Computed values

At the HISS level, MnBa₂P₂O₈ [C2/m] (+1.6% biaxial strain in (001), no Poisson relaxation) shows a theoretical band gap of 4.60 eV. According to DFT-PBEsol, vanadium cobalt nickel silicide (V₄CoNi₃Si₄) [Pmm2] (under an applied pressure of 6 GPa) has a volume of 12.8 Å³/atom. According to MS0, Li2CdPbO4 [Imma] (Imma order with 62% unlike pairs) has a density of states within about 0.4 eV of the Fermi level of 0.317 states/eV per atom. At the SevenNet-0+D3(BJ) (machine-learned potential) level, Ti₂HfSiO₈ [Immm] shows a lowest optical phonon at the zone centre (negative if imaginary) of 97.97 cm⁻¹. At the DFT-PBEsol level, bismuth indium chloride (BiInCl₆) [R-3] shows a mean electron mass of 0.98 m_e. According to DFT-PBEsol, copper gallium aluminum oxide (Cu₂GaAlO₄) [P-3m1] (+1.6% biaxial strain in (0001), no Poisson relaxation) has an energy relative to the unstrained cell of 3.790 meV/atom. At the DFT (r2SCAN) level, Zn₃Be₃S₄Te₂ [P3m1] shows a density of 4.259 g/cm³, a mean distance to the nearest neighbour of 2.253 Å, a lattice constant a of 3.819 Å, a lattice constant c of 18.72 Å and a mean distance from the Be site to its 4 nearest neighbours of 2.319 Å. At the SevenNet-0+D3(BJ) (machine-learned potential) level, Cd3ZnS3Te [P3m1] (-1% uniaxial strain along [11-20]) shows an energy relative to the unstrained cell of -0.114 meV/atom and a uniaxial stress, positive in tension of -0.187 GPa. At the GFN1-xTB (tight binding) level, Al₄GaNAs₄ [Imm2] shows a volume of 19.7 Å³/atom. According to WC, strontium scandium indium germanide (SrSc₂InGe) [I4mm] (remark: doubtful: it includes the strain energy of another functional's geometry) has an energy of formation of -0.49 eV/atom. According to RPA@r2SCAN, calcium manganese fluoride (CaMnF₆) [P312] has an energy of formation of -3.09 eV/atom. According to r2SCAN+D3(BJ), ordered Zr₀.₅Ti₀.₅Te₂ [P2/m] (-2.4% (100) biaxial strain) has a volume of 27.9 Å³/atom.